Computed values

According to r²SCAN+rVV10, Rb2SrCeS4 [P2/m] has a barycentre of the filled part of the S 3p band referenced to the valence band edge E_v of -1.14 eV.
At the r²SCAN+rVV10 level, I2 Pb1 Y2 [P3̄m1, no. 164] shows a barycentre of the filled part of the I 5p band referenced to the valence band edge E_v of -4.06 eV.
At the r²SCAN+rVV10 level, Br5 Li1 Rb2 Tl1 [Cmc2₁, no. 36] shows a barycentre of the filled part of the Br 4p band referenced to the valence band edge E_v of -2.10 eV.
At the r²SCAN+rVV10 level, Ce1 Cl2 Se2 [C2/m, no. 12] shows a barycentre of the filled part of the Cl 3p band referenced to the valence band edge E_v of -3.28 eV.
According to r²SCAN+U, RbUCl5 [C2/c] has a barycentre of the filled part of the Cl 3p band referenced to the valence band edge E_v of -2.21 eV.
According to r²SCAN+rVV10, CuGaI2Br2 [C2] has a barycentre of the filled part of the I 5p band referenced to the valence band edge E_v of -2.59 eV, a n(Br 4p) per atom summed over filled states of 5.3 and a barycentre of the filled part of the Br 4p band referenced to the valence band edge E_v of -3.27 eV.
According to r²SCAN+rVV10, K2GeTe4 [P21/c] has a barycentre of the filled part of the Te 5s band referenced to the valence band edge E_v of -10.32 eV, a n(Te 5p) per atom summed over filled states of 4.5 and a barycentre of the filled part of the Te 5p band referenced to the valence band edge E_v of -1.73 eV.
According to r²SCAN+rVV10, tetragonal CsPb2Br5 [I4/mcm] has a barycentre of the filled part of the Br 4p band referenced to the valence band edge E_v of -1.27 eV.
According to r²SCAN+rVV10, Cl6 Cs1 K1 Pa1 [P3̄1c, no. 163] has a barycentre of the filled part of the Pa 5f band referenced to the valence band edge E_v of -1.62 eV, a n(Cl 3p) per atom summed over filled states of 5.4 and a barycentre of the filled part of the Cl 3p band referenced to the valence band edge E_v of -4.03 eV.
According to r²SCAN+rVV10, Cr1 P1 S1 Se3 [C2/m, no. 12] has a barycentre of the filled part of the S 3p band referenced to the valence band edge E_v of -3.86 eV.
According to r²SCAN+rVV10, Ca1 In1 K1 Te3 [Cmcm, no. 63] has a barycentre of the filled part of the Te 5s band referenced to the valence band edge E_v of -10.26 eV, a n(Te 5p) per atom summed over filled states of 4.8 and a barycentre of the filled part of the Te 5p band referenced to the valence band edge E_v of -1.62 eV.
At the r²SCAN+U+rVV10 level, Br6 Cu2 Np1 [P2₁/c, no. 14] shows a barycentre of the filled part of the Br 4p band referenced to the valence band edge E_v of -2.35 eV.
At the r²SCAN+U+rVV10 level, Cl8 In2 Mn3 [C2/m, no. 12] shows a barycentre of the filled part of the Cl 3p band referenced to the valence band edge E_v of -3.00 eV.
According to r²SCAN+rVV10, Ag1 Ga1 Te2 [P2₁/c, no. 14] has a barycentre of the filled part of the Te 5s band referenced to the valence band edge E_v of -11.24 eV, a n(Te 5p) per atom summed over filled states of 4.4 and a barycentre of the filled part of the Te 5p band referenced to the valence band edge E_v of -2.72 eV.
According to r²SCAN+U+rVV10, Br6 Sn1 V2 [C2/m, no. 12] has a barycentre of the filled part of the Br 4p band referenced to the valence band edge E_v of -3.33 eV.
According to r²SCAN+rVV10, I5 In2 K3 [C2/m, no. 12] has a barycentre of the filled part of the I 5p band referenced to the valence band edge E_v of -2.05 eV.
At the r²SCAN+rVV10 level, La2AuInSe5 [Cmc21] shows a barycentre of the filled part of the In 5s band referenced to the valence band edge E_v of -6.16 eV, a n(In 5p) per atom summed over filled states of 1.6, a n(Se 4p) per atom summed over filled states of 4.6 and a barycentre of the filled part of the Se 4p band referenced to the valence band edge E_v of -2.47 eV.
According to r²SCAN+rVV10, S1 Si1 Te1 [P2₁/c, no. 14] has a barycentre of the filled part of the S 3p band referenced to the valence band edge E_v of -3.11 eV.
According to r²SCAN+rVV10, Au6 S5 Tl4 [P31m, no. 157] has a barycentre of the filled part of the S 3p band referenced to the valence band edge E_v of -3.07 eV.
At the r²SCAN+rVV10 level, Fr2KTlCl6 [Fm-3m] shows a barycentre of the filled part of the Cl 3p band referenced to the valence band edge E_v of -0.76 eV.
According to r²SCAN+rVV10, C₁₂H₁₈MoS₆ [P1̄, no. 2] has a barycentre of the filled part of the S 3p band referenced to the valence band edge E_v of -2.91 eV.
At the r²SCAN level, Tl2Ni3S4 [Fmmm] shows a barycentre of the filled part of the S 3p band referenced to the valence band edge E_v of -3.61 eV.
At the r²SCAN+rVV10 level, Ag5 Bi1 Cl12 [P1̄, no. 2] shows a barycentre of the filled part of the Cl 3p band referenced to the valence band edge E_v of -2.62 eV.
At the r²SCAN+rVV10 level, Br5 Cd1 In1 Sn1 [C2/c, no. 15] shows a barycentre of the filled part of the Sn 5s band referenced to the valence band edge E_v of -4.96 eV, a n(Sn 5p) per atom summed over filled states of 1.4, a n(Br 4p) per atom summed over filled states of 5.5 and a barycentre of the filled part of the Br 4p band referenced to the valence band edge E_v of -2.39 eV.